DFT results

Compound & Symmetry & Case & Method & Remark & ²⁹Si isotropic hyperfine coupling constant [MHz] & Silicon-29 dipolar hyperfine coupling constant (A∥ − A$_{iso}$)/2 [MHz] \\
\hline
Si (silicon) & - & complex formed by a substitutional Al atom and a substitutional S atom (Al$_\text{Si}$–S$_\text{Si}$), charge 0, spin 1/2, about Cs symmetry, nucleus: Si with 4 Si at 2.35 to 2.36 Å, 5.77 Å from the atom with the most spin, mean of 2 alike & PBEsol on HSE06 geometries & the isotropic part lacks core polarization & -29.4 & -1.19 \\
quartz (silicon dioxide) & P3$_2$21 & complex formed by Mg on the Si site and N on the O site (Mg$_\text{Si}$–N$_\text{O}$), charge 0, spin 1/2, about C1 symmetry, nucleus: Si with 3 O at 1.59 to 1.62 Å and 1 N at 1.79 Å, 1.79 Å from the atom with the most spin & DD-PBE0 on HSE06 geometries & the isotropic part lacks core polarization & 37.9 & -1.38 \\
3C-silicon carbide & - & C interstitial (C$_\text{i}$), 3C polytype, charge 0, spin 1, about D2d symmetry, nucleus: Si with 4 C at 1.87 to 1.89 Å, 7.33 Å from the atom with the most spin, mean of 8 alike & r2SCAN on HSE06 geometries & the isotropic part lacks core polarization & -4.09 & -0.09 \\
beta-silicon nitride & P6$_3$/m & complex formed by an interstitial H atom and an interstitial H atom (H$_\text{i}$–H$_\text{i}$), charge -1, spin 1/2, about Cs symmetry, nucleus: Si with 4 N at 1.74 to 1.85 Å, with the most spin, mean of 2 alike & hybrid DFT (HSE06) & this charge is never the stable one; the isotropic part lacks core polarization & -79.5 & -24.1 \\